Computed values

formula & case & theory & remark & solution energy at the transition state of the lowest-barrier hop (bulk Zn reference) [eV] \\
\hline
amorphous TaN with one added Zn atom & starting positions at the largest voids, after relaxation, mean over sites & PBEsol on r²SCAN geometries & the same calculation in r2SCAN missed its lab check; a learned potential made the glass; the glass settled further at some sites; an estimate, as the glass settled further at some sites; single hops understate the barrier to diffusion & 2.37 \\